Calculated properties

r2SCAN meta-GGA run on Co3Sn2 [R-3m] finished: average volume per atom = 16 A^3/atom
r²SCANh run on Mg16O48Sn15Ti [R3, #146] finished: average volume per atom = 11 A^3/atom
r²SCAN+rVV10 run on Bi3SbTe6 [R3m, #160] finished: average volume per atom = 34 A^3/atom
r²SCAN+rVV10 run on Nd4Te3Tl [I4/mmm, #139] finished: average volume per atom = 32 A^3/atom
r2SCAN meta-GGA run on Y2PdIn [Fm-3m] finished: average volume per atom = 24 A^3/atom
r2SCAN meta-GGA run on CCdV2 [P63/mmc, #194] finished: average volume per atom = 13 A^3/atom
r²SCAN+rVV10 run on Cu6TiZn [Pmm2, #25] finished: average volume per atom = 12 A^3/atom
r2SCAN meta-GGA run on ScTiO [P3m1] finished: average volume per atom = 14 A^3/atom
r2SCAN meta-GGA run on CeGe2Pd2 [I4/mmm, #139] finished: average volume per atom = 19 A^3/atom
r²SCAN+rVV10 run on CdHg2MgS4 [I-42m, #121] finished: average volume per atom = 25 A^3/atom
r2SCAN meta-GGA run on MnSc7W12O48 [P1] finished: average volume per atom = 18 A^3/atom
r²SCAN+rVV10 run on CaY2Te3 [P-3m1] finished: average volume per atom = 30 A^3/atom
r2SCAN meta-GGA run on Y2CTe [P63/mmc] finished: average volume per atom = 22 A^3/atom
r²SCANh run on half-Heusler AsIrZr finished: average volume per atom = 19 A^3/atom
r²SCAN+rVV10 run on Ag8Cd4CoSn3Se12S4 [Cm] finished: average volume per atom = 26 A^3/atom
r2SCAN meta-GGA run on Al2Tc [Cmcm, #63] finished: average volume per atom = 14 A^3/atom